Computed values

When Ir incorporated on the Zr sublattice (Ir_Zr) in cubic BaZrO₃ (1 out of 8) is calculated with r2SCAN+rVV10, the cell spin magnetic moment is 1 μB and the largest on-site spin moment is 0.527 μB.
We ran PBEsol on InGa2Al2As5 [Cm] and found that its V/N is 19.3 Å³ per atom.
We ran r2SCAN+rVV10 on Cl substituting for O (site 2 of 3) in CsTaP2O8 [C2/m] (1 in 24) and found that its cell spin magnetic moment is 1 μB and its largest on-site spin moment is 0.202 μB.
We ran HSE06 on MgCdSSe [Cm] and found that its unit-cell parameter a is 15.39 Å, its b-axis length is 4.194 Å, its lattice parameter c is 7.239 Å, its crystallographic density Dx is 3.985 g/cc, its average distance from each atom to its closest neighbor is 2.511 Å and its cell angle beta (conventional cell) is 117.9 °.
When neutral B in an interstitial position (Bᵢ) in monoclinic Mg₃Ni₄P₄ [C2/m, no. 12] (33-atom cell, chemical potentials of the pure elements) is calculated with AM05 (remark: doubtful: it includes the strain energy of another functional's geometry), the formation enthalpy is 1.50 eV.
When a trigonal CsMnInCl₆(112̄0) slab [P312, no. 149] (d_slab = 6.5 Å) is calculated with r2SCAN, the magnetic moment per atom is 0.56 μB/atom.
When a hexagonal PtAs(101̄0) slab [P6₃/mmc, no. 194] (d_slab = 10.1 Å) is calculated with HISS (remark: doubtful), the DOS within ~0.2 eV of EF is 0.458 states/eV per atom.
When Zr incorporated on the Sn sublattice (Zr_Sn) in trigonal IrSn [P3̄m1, no. 164] (1 out of 18) is calculated with r2SCAN+SOC, the DOS within ~0.4 eV of EF is 0.452 states/eV per atom.
When an orthorhombic In₃B₂PAs₄(100) slab [Imm2, no. 44] (d_slab = 3.8 Å) is calculated with mBEEF (remark: doubtful: it includes the strain energy of another functional's geometry), the surface energy is 0.33 J/m².
When Zr incorporated on the Ti sublattice (Zr_Ti) in orthorhombic Ti₂O₃ [Immm, no. 71] (Zr doping level: 25%) is calculated with r2SCAN, the DOS within ~0.4 eV of EF is 0.536 states/eV per atom.
We ran HSE06 on the (100) surface of EuGa4 [I4/mmm] (4.3 Å film) and found that its magnetic moment per atom is 1.50 μB/atom.
When a rhombohedral LaRuCo₂(112̄0) slab [R3m, no. 160] (d_slab = 8.3 Å) is calculated with HSE06 (remark: doubtful: it includes the strain energy of another functional's geometry), the surface energy is 1.34 J/m².